Simulation summary

SevenNet-0 (machine-learned potential) run on Ag₄Cu₃Al (space group R3m) finished: lowest zone-center optical phonon frequency (negative if imaginary) = 25.66 cm^-1
PBEsol run on Ba₂V₂O₇ (space group C2/m) finished: lowest zone-center optical phonon frequency (negative if imaginary) = 26.91 cm^-1
PET-OMAD-S (machine-learned potential) run on BaInSb (space group Pnma) finished: lowest zone-center optical phonon frequency (negative if imaginary) = 28.56 cm^-1
PET-OMat-S (machine-learned potential) run on Zr₂AuAl₂ (space group P4/mbm) finished: lowest zone-center optical phonon frequency (negative if imaginary) = 44.04 cm^-1
rVV10 run on Nb₂CSTe (space group P3m1) finished: lowest zone-center optical phonon frequency (negative if imaginary) = 92.56 cm^-1
PBEsol run on NiPS (space group P2₁/c) finished: lowest zone-center optical phonon frequency (negative if imaginary) = 115.6 cm^-1
PBEsol run on Cu2SiO3 (space group Cmc21) (remark: doubtful: it relaxed to a cell whose proportions differ from the given one's by over 8%) finished: lowest zone-center optical phonon frequency (negative if imaginary) = 63.09 cm^-1
MEAM (force field) run on FeCo2Ni (space group P4mm) finished: lowest zone-center optical phonon frequency (negative if imaginary) = 116.0 cm^-1
PET-OMat-S (machine-learned potential) run on Fe₃Pt₂Ni (space group C2/m) finished: lowest zone-center optical phonon frequency (negative if imaginary) = 72.22 cm^-1
PBEsol run on TaRuCo₂ (space group I4/mmm) finished: lowest zone-center optical phonon frequency (negative if imaginary) = 164.2 cm^-1
PBEsol run on ScVO4 (space group P2/c) finished: lowest zone-center optical phonon frequency (negative if imaginary) = 82.65 cm^-1
PBEsol run on InGeTe₃ (space group P2₁/m) finished: lowest zone-center optical phonon frequency (negative if imaginary) = 21.52 cm^-1
PBEsol run on La₃Ag₄Sn₂Ge₂ (space group C2/m) (remark: doubtful: it relaxed to a cell whose proportions differ from the given one's by over 8%) finished: lowest zone-center optical phonon frequency (negative if imaginary) = 32.29 cm^-1
MACE-MPA-0 (machine-learned potential) run on Ag₃CuAl₃ (space group I4mm) (remark: doubtful: it relaxed to a cell whose proportions differ from the given one's by over 8%) finished: lowest zone-center optical phonon frequency (negative if imaginary) = 34.95 cm^-1
PBEsol run on TiNbSi (space group P-62m) finished: lowest zone-center optical phonon frequency (negative if imaginary) = 148.6 cm^-1
EAM (force field) run on Ti₂Fe₃Pt₄ (space group C2/m) finished: lowest zone-center optical phonon frequency (negative if imaginary) = 63.37 cm^-1
PBEsol run on MgAgCl₃ (space group R-3) finished: lowest zone-center optical phonon frequency (negative if imaginary) = 29.79 cm^-1
PET-OMat-S (machine-learned potential) run on Sc₅ZrP₆ (space group C2/m) finished: lowest zone-center optical phonon frequency (negative if imaginary) = 139.9 cm^-1
MACE-MPA-0 (machine-learned potential) run on BaCaAu₂As₂ (space group P-3m1) finished: lowest zone-center optical phonon frequency (negative if imaginary) = 49.43 cm^-1
PBEsol run on CsBeF₃ (space group P2₁2₁2₁) finished: lowest zone-center optical phonon frequency (negative if imaginary) = 15.01 cm^-1
PBEsol run on MgSc₂Zn (space group P4/mmm) finished: lowest zone-center optical phonon frequency (negative if imaginary) = 150.6 cm^-1
PBEsol run on KAlS₂ (space group C2/c) finished: lowest zone-center optical phonon frequency (negative if imaginary) = 22.39 cm^-1
MACE-MPA-0 (machine-learned potential) run on Pt₂NiZn (space group I4/mmm) finished: lowest zone-center optical phonon frequency (negative if imaginary) = 93.56 cm^-1
PBEsol run on LaPt₂ZnSi (space group P4/nmm) finished: lowest zone-center optical phonon frequency (negative if imaginary) = 60.14 cm^-1